DFT results

Formula, Case, Functional, Remark, Result
amorphous In-Ga-Zn oxide (In:Ga:Zn = 4:1:1), "O atom (bonded to 4 In; to 3 In without the defect; 3.63 Å from the defect) at interstitial H (charge -1; as a hydroxyl; nearest metals In at 2.4 Å, Zn at 2.6 Å, In at 2.8 Å, In at 2.8 Å and In at 3.1 Å)", HSE06 on r2SCAN geometries, "such values missed their lab check; a learned potential made the glass; metals trap two of the electrons, and in HSE06 such forms are almost never as stable as charge +1; includes a lasting rearrangement of the glass", quadrupole coupling C_Q of ¹⁷O 1.83 MHz
amorphous InGaZnO4 with a low mass density of 5.53 g cm⁻³, "O atom (bonded to 2 In and 2 Zn at 1.95 to 2.28 Å), undefected host, quenched structure no. 8", r2SCAN meta-GGA, such values missed their lab check; a learned potential made the glass, quadrupole coupling C_Q of ¹⁷O 2.93 MHz; field-gradient asymmetry η 0.54
a-In–Ga–Zn–O with cation ratio In:Ga:Zn = 2:3:1, "O atom (bonded to 2 In, 1 Ga and 1 Zn; 3.70 Å from the defect) at an O vacancy (charge 0; the missing O was bonded to 1 In, 1 Ga and 1 Zn; nearest metals Ga at 1.4 Å, Zn at 2.0 Å, In at 2.0 Å, In at 3.3 Å and Zn at 3.4 Å)", r2SCAN meta-GGA, such values missed their lab check; a learned potential made the glass, quadrupole coupling C_Q of ¹⁷O -3.42 MHz; field-gradient asymmetry η 0.52
amorphous In-Ga-Zn oxide (In:Ga:Zn = 2:2:1), "O atom (bonded to 3 In at 2.02 to 2.10 Å), defect-free, quenched sample 4", r2SCAN meta-GGA, such values missed their lab check; a learned potential made the glass, quadrupole coupling C_Q of ¹⁷O 4.28 MHz; field-gradient asymmetry η 0.24
amorphous In-Ga-Zn oxide (In:Ga:Zn = 1:3:2), "O atom (bonded to 1 In, 2 Ga and 1 Zn; 3.14 Å from the defect) at an O vacancy (charge 0; the missing O was bonded to 1 In, 1 Ga and 1 Zn; nearest metals Zn at 1.5 Å, Ga at 1.6 Å, In at 2.5 Å, Ga at 3.1 Å and Ga at 3.1 Å)", LAK on r2SCAN geometries, such values missed their lab check; a learned potential made the glass, quadrupole coupling C_Q of ¹⁷O -2.70 MHz